compound	symmetry	system	method	remark	result
MnFe2Al	R-3m	+2% biaxial strain in the (11-20) plane	DFT-LDA	-	strain along the (11-20) plane normal -1.198 %
ordered WS0.25Se1.5Te0.25	Cm	-1.5% biaxial strain in the (100) plane	GFN1-xTB (tight binding)	doubtful	electron band mass 0.51 m_e
W2GeSiO8	P3m1	on the lattice of Hf2GeSiO8	DFT (PBEsol)	-	average nearest-neighbor distance 1.768 Å; W-site bond length averaged over the 4 nearest neighbours 1.872 Å
ordered Hf0.4Zr0.4Ti0.2N	I4mm	+2.4% shear strain between [001] and [110]	DFT-LDA	-	average nearest-neighbor distance 2.176 Å; smallest first-neighbour distance of zirconium 2.163 Å; longest Zr bond length in the first coordination shell 2.307 Å
NiRh2	Immm	-	r2SCAN meta-GGA	doubtful: it includes the strain energy of another functional's geometry	ΔE_f 0.05 eV per atom
GeSe	-	sheet, -1% uniaxial strain in its plane, at right angles to a shortest lattice vector	HSE06 hybrid DFT	-	computed E_g 1.21 eV
FeSbSe4	-	two-dimensional crystal	DFT (PBE)	not the ground state	magnetic moment 0.27 μB per atom
AlB3N2As2	Pmm2	-	rev-vdW-DF2	-	hole effective mass m_h* harmonically averaged over directions 0.306 m_e